Formula  Case  Functional  Remark  E° vs SHE [V]
the aqueous half-reaction [IrCl4(H2O)2] + e⁻ ⇌ [IrCl4(H2O)2]⁻  -  PBE0-D3(BJ)/SMD//B3LYP-D4 with 12 explicit outer waters  the method's mean absolute error on like measurements is 0.19 V  1.24
the aqueous half-reaction [Mo(OH)3(H2O)3]⁺ + H⁺ + e⁻ ⇌ [Mo(OH)2(H2O)4]⁺  -  r²SCAN-D4/SMD//B3LYP-D4 with no outer waters  the same calculation in ωB97M-V/SMD missed its lab check; the method's mean absolute error on like measurements is 0.26 V  -0.45
aqueous half-reaction [SeO4]²⁻ + 2 H⁺ + 2 e⁻ ⇌ [SeO3]²⁻ + H2O  -  ωB97M-V/SMD//B3LYP-D4 with 12 explicit outer waters  the method's mean absolute error on like measurements is 0.19 V  0.71
aqueous half-reaction [Cu(CO3)(H2O)4] + e⁻ ⇌ [Cu(CO3)(H2O)]⁻ + 3 H2O  ligand, in any protonation state: carbonate  ωB97M-V/SMD//B3LYP-D4 with 12 explicit outer waters  the method's mean absolute error on like measurements is 0.19 V  -0.11
aqueous half-reaction [Cu(OH)(H2O)5]⁺ + e⁻ ⇌ [Cu(OH)(H2O)] + 4 H2O  -  LC-ωPBE-D3(BJ)/SMD//B3LYP-D4 with no outer waters and a literature proton hydration energy  the same calculation in ωB97M-V/SMD missed its lab check; the method's mean absolute error on like measurements is 0.44 V  0.73
aqueous half-reaction [Mn(NH3)4(H2O)2]³⁺ + e⁻ ⇌ [Mn(NH3)4(H2O)2]²⁺  -  LC-ωPBE-D3(BJ)/SMD//B3LYP-D4 with no outer waters and a literature proton hydration energy  the same calculation in ωB97M-V/SMD missed its lab check; the method's mean absolute error on like measurements is 0.44 V  1.04
aqueous half-reaction [Cu(C2H3O2)2(H2O)3] + e⁻ ⇌ [Cu(C2H3O2)2]⁻ + 3 H2O  ligand, in any protonation state: acetate  r²SCAN-D4/SMD//B3LYP-D4 with no outer waters and a literature proton hydration energy  the same calculation in ωB97M-V/SMD missed its lab check; the method's mean absolute error on like measurements is 0.26 V  -0.04
aqueous half-reaction [Ce(C2H4O2)(OH)(H2O)7]³⁺ + e⁻ ⇌ [Ce(C2H3O2)(H2O)7]²⁺ + H2O  ligand, in any protonation state: acetate  PBE0-D3(BJ)/SMD//B3LYP-D4 with 12 explicit outer waters  the method's mean absolute error on like measurements is 0.19 V  2.02
the aqueous half-reaction [CoF4(H2O)2]⁻ + e⁻ ⇌ [CoF4(H2O)2]²⁻  -  PBE0-D3(BJ)/SMD//B3LYP-D4 with 12 explicit outer waters  the method's mean absolute error on like measurements is 0.19 V  1.63
aqueous half-reaction [MoOCl2(OH)(H2O)2] + e⁻ ⇌ [MoCl2(OH)3(H2O)]⁻  -  ωB97M-V/SMD//B3LYP-D4 with no outer waters and a literature proton hydration energy  this method missed its lab check; the method's mean absolute error on like measurements is 0.49 V  0.03
aqueous half-reaction [VF(H2O)5]²⁺ + e⁻ ⇌ [VF(H2O)5]⁺  -  r²SCAN-D4/SMD//B3LYP-D4 with no outer waters and a literature proton hydration energy  the same calculation in ωB97M-V/SMD missed its lab check; the method's mean absolute error on like measurements is 0.26 V  -0.41
aqueous half-reaction [Ce(SO4)2(H2O)5] + H2O + e⁻ ⇌ [Ce(SO4)2(H2O)6]⁻  ligand, in any protonation state: sulfate  ωB97M-V/C-PCM//B3LYP-D4 with no outer waters and a literature proton hydration energy  the same calculation in ωB97M-V/SMD missed its lab check  1.94
aqueous half-reaction [MoOF5(OH)]²⁻ + H⁺ + e⁻ ⇌ [MoOF5]²⁻ + H2O  -  PBE0-D3(BJ)/SMD//B3LYP-D4 with no outer waters  the same calculation in ωB97M-V/SMD missed its lab check; the method's mean absolute error on like measurements is 0.38 V  1.45
the aqueous half-reaction [Fe(C2H7O7P2)(OH)(H2O)4]⁺ + e⁻ ⇌ [Fe(C2H6O7P2)(H2O)4] + H2O  ligand, in any protonation state: 1-hydroxyethane-1,1-diphosphonate  r²SCAN-D4/SMD//B3LYP-D4 with no outer waters and a literature proton hydration energy  the same calculation in ωB97M-V/SMD missed its lab check; the method's mean absolute error on like measurements is 0.26 V  0.52
aqueous half-reaction [Ni(OH)3(H2O)3] + e⁻ ⇌ [Ni(OH)3(H2O)3]⁻  -  ωB97M-V/SMD//B3LYP-D4 with no outer waters and a literature proton hydration energy  this method missed its lab check; the method's mean absolute error on like measurements is 0.49 V  0.93
the aqueous half-reaction [Mn(HO2)2(H2O2)(OH)(H2O)2] + e⁻ ⇌ [Mn(HO2)3(H2O)3]⁻  ligand, in any protonation state: peroxide  ωB97M-V/C-PCM//B3LYP-D4 with no outer waters and a literature proton hydration energy  the same calculation in ωB97M-V/SMD missed its lab check  -0.05
aqueous half-reaction [MoO(H2O)5]²⁺ + H⁺ + e⁻ ⇌ [Mo(OH)(H2O)5]²⁺  -  PBE0-D3(BJ)/SMD//B3LYP-D4 with no outer waters  the same calculation in ωB97M-V/SMD missed its lab check; the method's mean absolute error on like measurements is 0.38 V  0.11
aqueous half-reaction [Sn(C2O4)(OH)2(H2O)2] + 2 e⁻ ⇌ [Sn(C2O4)(OH)2]²⁻ + 2 H2O  ligand, in any protonation state: oxalate  PBE0-D3(BJ)/SMD//B3LYP-D4 with 12 explicit outer waters  the method's mean absolute error on like measurements is 0.19 V  -0.10
aqueous half-reaction [Ru(C2H7NO)(H2O)4]³⁺ + e⁻ ⇌ [Ru(C2H7NO)(H2O)4]²⁺  ligand, in any protonation state: ethanolamine  LC-ωPBE-D3(BJ)/SMD//B3LYP-D4 with no outer waters and a literature proton hydration energy  the same calculation in ωB97M-V/SMD missed its lab check; the method's mean absolute error on like measurements is 0.44 V  0.61
the aqueous half-reaction [MoO2F3(OH)]²⁻ + e⁻ ⇌ [MoO2F3(OH)]³⁻  -  r²SCAN-D4/SMD//B3LYP-D4 with no outer waters and a literature proton hydration energy  the same calculation in ωB97M-V/SMD missed its lab check; the method's mean absolute error on like measurements is 0.26 V  -1.68
the aqueous half-reaction [SnCl(OH)4(H2O)]⁻ + 2 H⁺ + 2 e⁻ ⇌ [SnCl(OH)2]⁻ + 3 H2O  -  ωB97M-V/SMD//B3LYP-D4 with 12 explicit outer waters  the method's mean absolute error on like measurements is 0.19 V  0.09
the aqueous half-reaction [Cu(CO3)(H2O)4] + e⁻ ⇌ [Cu(CO3)(H2O)2]⁻ + 2 H2O  ligand, in any protonation state: carbonate  ωB97M-V/C-PCM//B3LYP-D4 with no outer waters and a literature proton hydration energy  the same calculation in ωB97M-V/SMD missed its lab check  0.06
aqueous half-reaction [Cu(C2O4)(H2O)4] + e⁻ ⇌ [Cu(C2O4)(H2O)]⁻ + 3 H2O  ligand, in any protonation state: oxalate  ωB97M-V/C-PCM//B3LYP-D4 with no outer waters and a literature proton hydration energy  the same calculation in ωB97M-V/SMD missed its lab check  0.20
aqueous half-reaction [Cu(C7H5O2)(H2O)5]⁺ + e⁻ ⇌ [Cu(C7H5O2)(H2O)2] + 3 H2O  ligand, in any protonation state: benzoate  ωB97M-V/C-PCM//B3LYP-D4 with no outer waters and a literature proton hydration energy  the same calculation in ωB97M-V/SMD missed its lab check  0.60
aqueous half-reaction [VOF3(H2O)2] + H⁺ + e⁻ ⇌ [VF3(OH)(H2O)2]  -  ωB97M-V/SMD//B3LYP-D4 with no outer waters  this method missed its lab check; the method's mean absolute error on like measurements is 0.49 V  0.94
the aqueous half-reaction [FeCl(H2O)5]²⁺ + e⁻ ⇌ [FeCl(H2O)5]⁺  -  r²SCAN-D4/SMD//B3LYP-D4 with 12 explicit outer waters  the method's mean absolute error on like measurements is 0.30 V  0.27
reduction half-reaction [VO(OH)(H2O)4]⁺ + H⁺ + e⁻ ⇌ [V(OH)2(H2O)4]⁺ in aqueous solution  -  ωB97M-V/C-PCM//B3LYP-D4 with no outer waters  the same calculation in ωB97M-V/SMD missed its lab check  0.66
electrode reaction [Fe(C6H4O2)(H2O)4]⁺ + e⁻ = [Fe(C6H4O2)(H2O)4] in aqueous solution  ligand, in any protonation state: catecholate  r²SCAN-D4/SMD//B3LYP-D4 with no outer waters and a literature proton hydration energy  the same calculation in ωB97M-V/SMD missed its lab check; the method's mean absolute error on like measurements is 0.26 V; a ligand is largely a radical, so the oxidation state is only formal  -0.39
aqueous half-reaction [CoCl(H2O)5]²⁺ + e⁻ ⇌ [CoCl(H2O)5]⁺  -  LC-ωPBE-D3(BJ)/SMD//B3LYP-D4 with no outer waters and a literature proton hydration energy  the same calculation in ωB97M-V/SMD missed its lab check; the method's mean absolute error on like measurements is 0.44 V  2.30
aqueous half-reaction [Ru(HO2)(H2O)5]³⁺ + e⁻ ⇌ [Ru(HO2)(H2O)5]²⁺  ligand, in any protonation state: peroxide  ωB97M-V/SMD//B3LYP-D4 with 12 explicit outer waters  the method's mean absolute error on like measurements is 0.19 V; a ligand is largely a radical, so the oxidation state is only formal  1.54
aqueous half-reaction [RuF6]²⁻ + e⁻ ⇌ [RuF6]³⁻  -  ωB97M-V/SMD//B3LYP-D4 with no outer waters and a literature proton hydration energy  this method missed its lab check; the method's mean absolute error on like measurements is 0.49 V  -0.12
aqueous half-reaction [NiCl3(H2O)3] + e⁻ ⇌ [NiCl3(H2O)3]⁻  -  ωB97M-V/SMD//B3LYP-D4 with 12 explicit outer waters  the method's mean absolute error on like measurements is 0.19 V; spin-contaminated  2.42